DFT results

PBEsol predicts that Ca$_2$MgAg$_4$In$_3$ [P-4m2] has a formation energy of -0.25 eV atom⁻¹.
PET-OMat-S (machine-learned potential) predicts that Cr$_3$Rh$_{13}$ [Amm2] (remark: without LO-TO splitting) has a highest optical phonon frequency at Γ of 239 cm⁻¹.
PET-OMat-S (machine-learned potential) gives AuCuIn$_2$Bi$_4$ [P3m1] a formation energy of 0.06 eV atom⁻¹.
PBEsol predicts that NiSi$_2$P$_3$ [Imm2] (+1.5% axial strain in the [001] direction) has a DOS near E$_F$ (about ±0.2 eV) of 0.220 states/eV per atom, a strain energy of 1.336 meV per atom and a uniaxial normal stress (compression negative) of 1.812 GPa.
HSE06 gives zirconium tritelluride (ZrTe$_3$) [P2$_1$/m] (remark: doubtful: it includes the strain energy of another functional's geometry) a formation energy of -0.84 eV atom⁻¹.
PBEsol predicts that D019 Co$_3$Pt (120-degree spin ordering) has a mean nearest-neighbour distance of 2.472 Å.
CAM-B3LYP predicts that Zn$_5$SeTe$_4$ [I-4m2] has a compression modulus of 52 GPa.
PET-MAD-S 1.6 (machine-learned potential) gives In$_5$N$_4$P [R3m] (+1% axial strain in the [11-20] direction) a volume of 17.3 A^3/atom.
r²SCAN+D3(BJ) predicts that ZrSn$_3$S$_8$ [P3m1] has a conduction-band effective mass of 0.56 m_e.
rev-vdW-DF2 predicts that Al$_2$B$_2$N$_3$As [P3m1] has a volume of 12.8 A^3/atom.
HSE06 predicts that Cs$_2$InBr$_5$ [P4/mmm] has a volume of 42.8 A^3/atom.
PET-OMat-S (machine-learned potential) predicts that MoTi$_2$C [Cmcm] has a frequency of the lowest Γ-point optical mode (negative values denote imaginary frequencies) of 98.14 cm⁻¹.
PET-OMat-S (machine-learned potential) predicts that Zr$_4$VB$_3$N$_2$ [R-3m] has a frequency of the lowest Γ-point optical mode (negative values denote imaginary frequencies) of 106.2 cm⁻¹.
PBEsol gives AgMnI$_4$ [C2] (remark: not the ground state) a magnetization M of 0.00 μ_B/atom.
HSE12s predicts that Fe$_3$MnPtNi$_7$ [Pmmm] (remark: doubtful: the cell isn't fully relaxed) has a magnetization M of 1.78 μ_B/atom.
r²SCAN predicts that silicon carbide (SiC) [P3m1] (uniaxially strained by +2% along [1-100], zero transverse strain) has an onset of the high-absorption region (α ≥ 10/μm) of 5.070 eV, a spectral reflectance at 589 nm of 20.53 %, a refractive index at 589 nm of 2.657, an extinction coefficient k at 589 nm of 0.000, a refractive index at 193 nm of 4.010 and an extinction coefficient k at 193 nm of 1.268. In experiments on unstrained SiC (phase not stated), the refractive index is 2.67 (infrared).